Calculated properties

Crystal  Symmetry  Case  Theory  Remark  ΔHf [eV/atom]
ordered In0.2Ga0.8Sb  I-4, no. 82  -  DFT-LDA  doubtful: it includes the strain energy of another functional's geometry  -0.13
CaLaPt4In2  P-6m2, no. 187  -  PET-OMAD-S (machine-learned potential)  -  -0.78
Pt2ZnGa2  P-3m1, no. 164  -  MS-PBEl  doubtful: it includes the strain energy of another functional's geometry  -0.61
CsAuSe3  C2/c, no. 15  -  hybrid DFT (HSE06)  -  -0.55
Hf6HgPb2  P-62m, no. 189  -  DFT (PBEsol)  -  -0.08
Li2SiTeSe2  Cmc21, no. 36  -  PET-OMat-S+D3(BJ) (machine-learned potential)  -  -0.76
Pb4SnSe4Te  R-3m, no. 166  -  DFT (r2SCAN)  -  -0.58
VSnS4  P2/c, no. 13  2D sheet, 1 layer  rVV10  -  -0.57
Ga4Al3N7  R3m, no. 160  -  vdW-DF-cx  doubtful: it includes the strain energy of another functional's geometry  -1.12
LaPt2Ga  P63/mmc  -  vdW-DF-C09  doubtful: it includes the strain energy of another functional's geometry  -0.94
Hf4Zr2AlAs2  Amm2, no. 38  -  MS-B86bl  -  -0.65
HfCoSi3  Cmmm, no. 65  -  DFT (PBEsol)  -  -0.68